Calculated properties

| compound | space group | case | method | remark | distance from the Ir atom to its nearest neighbour, S (charge -1) [Å] | displacement of the Ir atom from the lattice site (charge -1) [Å] |
|---|---|---|---|---|---|---|
| 3R-MoS2 | R3m, #160 | Ir incorporated on the Mo sublattice | r2SCAN+rVV10 | this charge state isn't settled | 2.29 | 0.58 |